{"formula": "amorphous InGaZnO4 (cooled at 3 K/ps)", "case": "Ga atom (bonded to 4 O; 2.46 Å from the defect) at interstitial H (charge -1; as H on metal; nearest metals Zn at 1.5 Å, Ga at 2.5 Å, Ga at 2.7 Å, In at 2.9 Å and Ga at 3.0 Å)", "xc": "HSE06 on r²SCAN geometries", "remark": "such values missed their lab check; a learned potential made the glass; usually not the lowest form at this charge; includes a lasting rearrangement of the glass; the sign means little, as η is near 1", "quadrupole coupling C_Q of ⁷¹Ga [MHz]": 30.4}